Relaxed structures from a DFT study of these cases:
- solid Cr(C7H5N)2 (C7H5N has SMILES N#Cc1ccccc1); molecular crystal
- gaseous Cr(C7H5N)2 (C7H5N has SMILES N#Cc1ccccc1)

They can include metastable forms, forms that only their symmetry keeps from distorting, and reference structures, such as a clean host or a free molecule. Many lattices were held, and may come from another functional.

The crystal (Cr(C7H5N)2), relaxed in rev-vdW-DF2 with the lattice free:
{"group": "P2_1/c", "cell": {"a": 7.685, "b": 12.048, "c": 13.384, "beta": 123.7}, "sites": [["C", "4e", 0.084, 0.2245, 0.1279], ["C", "4e", 0.0971, 0.1624, 0.6038], ["C", "4e", 0.1212, 0.1396, 0.0691], ["C", "4e", 0.1488, 0.1337, 0.5205], ["C", "4e", 0.1759, 0.1684, 0.9859], ["C", "4e", 0.1869, 0.2172, 0.4604], ["C", "4e", 0.2086, 0.0828, 0.9243], ["C", "4e", 0.288, 0.5897, 0.7935], ["C", "4e", 0.3054, 0.7125, 0.2511], ["C", "4e", 0.3257, 0.6727, 0.7318], ["C", "4e", 0.337, 0.6307, 0.1869], ["C", "4e", 0.3722, 0.6413, 0.6458], ["C", "4e", 0.3838, 0.6617, 0.1021], ["C", "4e", 0.401, 0.7246, 0.582], ["Cr", "4e", 0.1075, 0.7495, 0.0633], ["H", "4e", 0.036, 0.2013, 0.1882], ["H", "4e", 0.0581, 0.0979, 0.6458], ["H", "4e", 0.1049, 0.0527, 0.0855], ["H", "4e", 0.1504, 0.0472, 0.4969], ["H", "4e", 0.2211, 0.1939, 0.3941], ["H", "4e", 0.2624, 0.6874, 0.3131], ["H", "4e", 0.3149, 0.5436, 0.1999], ["H", "4e", 0.3842, 0.5538, 0.6291], ["H", "4e", 0.3988, 0.5984, 0.049], ["H", "4e", 0.4279, 0.6998, 0.5131], ["N", "4e", 0.2375, 0.0119, 0.8754], ["N", "4e", 0.2568, 0.5219, 0.8442]]}

A free molecule (14 C, 1 Cr, 10 H and 2 N atoms), relaxed in rev-vdW-DF2:
27
pbc="F F F"
H -1.721 1.675 -2.12
H -2.119 -1.293 -2.025
H -2.44 1.87 0.275
H 0.702 1.353 -2.684
H 0.298 -1.657 -2.587
H -2.844 -1.14 0.372
H -0.73 1.757 2.118
H 2.419 1.239 -0.848
H 2 -1.883 -0.747
H -1.149 -1.365 2.218
N 2.734 1.486 2.644
N 2.268 -1.984 2.755
C 1.935 1.491 1.794
C 1.489 -1.832 1.901
C -0.972 1.676 -1.325
C -1.39 -1.44 -1.225
C -1.379 1.785 0.029
C 0.398 1.493 -1.644
C -0.024 -1.646 -1.543
C -1.801 -1.353 0.13
C -0.423 1.713 1.07
C 1.367 1.419 -0.615
C 0.94 -1.765 -0.513
C -0.85 -1.47 1.173
C 0.962 1.549 0.751
C 0.526 -1.697 0.855
Cr -0.194 0.019 -0.209

A free molecule (14 C, 1 Cr, 10 H and 2 N atoms), relaxed in rev-vdW-DF2:
27
pbc="F F F"
H 1.019 2.735 -0.425
H -1.019 -2.735 0.425
H 2.295 0.932 -1.612
H -1.47 2.558 -0.174
H 1.47 -2.558 0.174
H -2.295 -0.932 1.612
H 1.088 -1.084 -2.511
H -2.687 0.547 -1.07
H 2.687 -0.547 1.07
H -1.088 1.084 2.512
N -2.115 -2.519 -2.689
N 2.115 2.519 2.689
C -1.563 -1.555 -2.334
C 1.563 1.555 2.334
C 0.484 1.897 -0.878
C -0.484 -1.897 0.878
C 1.207 0.873 -1.541
C -0.922 1.793 -0.728
C 0.922 -1.793 0.728
C -1.207 -0.873 1.541
C 0.533 -0.266 -2.045
C -1.613 0.66 -1.226
C 1.613 -0.66 1.226
C -0.533 0.266 2.045
C -0.886 -0.374 -1.897
C 0.886 0.374 1.897
Cr 0 0 0

A free molecule (14 C, 1 Cr, 10 H and 2 N atoms), relaxed in rev-vdW-DF2:
27
pbc="F F F"
H 2.769 -0.11 -1.204
H -2.532 -1.009 -1.305
H 0.966 0.203 -2.93
H 2.519 0.919 1.069
H -0.507 -2.367 -1.924
H -2.714 -0.003 0.985
H -1.094 1.522 -2.372
H 0.461 2.235 1.64
H 1.343 -2.696 -0.261
H -0.868 -0.321 2.654
N -2.647 3.2 0.296
N 2.338 -1.743 2.972
C -1.653 2.662 0.008
C 1.441 -1.664 2.23
C 1.898 0.509 -0.979
C -1.751 -1.197 -0.564
C 0.88 0.687 -1.955
C 1.764 1.104 0.301
C -0.609 -1.966 -0.913
C -1.862 -0.641 0.736
C -0.282 1.429 -1.647
C 0.6 1.832 0.635
C 0.436 -2.155 0.019
C -0.818 -0.802 1.675
C -0.439 1.996 -0.342
C 0.346 -1.561 1.318
Cr 0.013 -0.063 -0.141
